Simulation summary

[r²SCAN] Ca2Rh4Sb3Zn (P-4m2, No. 115): ε1 at 633 nm = -4.6, imaginary permittivity ε″ at 633 nm = 14
[HSE06] Ir3LaPd2 (P6/mmm, No. 191): computed band-gap energy = 0.0 eV
[r²SCAN] Ni9Sc2V (P4/mmm, No. 123): ε1 at 633 nm = 8.0, imaginary permittivity ε″ at 633 nm = 37
[r²SCAN] Pd12ScZr3 (P4/mmm, No. 123): average QTAIM atomic volume of Sc = 10.0 Å^3, average QTAIM atomic volume of Zr = 12.4 Å^3, average QTAIM atomic volume of Pd = 17.2 Å^3
[r²SCAN] B2EuIr2 (Fddd, No. 70): average QTAIM atomic volume of Eu = 17.9 Å^3, average QTAIM atomic volume of Ir = 19.9 Å^3, average QTAIM atomic volume of B = 8.6 Å^3
[r²SCAN] CaLaAu4 (Imm2): heat of formation = -0.8 eV per atom
[r2SCAN+rVV10] C11H12N4O7S (P1, No. 1): mean Bader effective charge QB of C = 0.20 e, mean Bader effective charge QB of H = 0.19 e, mean Bader effective charge QB of O = -0.85 e, mean Bader effective charge QB of N = -0.27 e, mean Bader effective charge QB of S = 2.57 e
[r²SCAN] NbPd6Te (P4/mmm): electronic DOS at the Fermi energy = 0.45 per eV per atom